Calculated properties

low-density a-InGaZnO4 model with ρ = 5.53 g·cm⁻³, In atom (bonded to 6 O at 2.09 to 2.59 Å), defect-free, quenched sample 4; r2SCAN with semicore states (remark: such values missed their lab check, which had only other elements; a learned potential made the glass); ¹¹⁵In quadrupolar coupling constant C_Q -193 MHz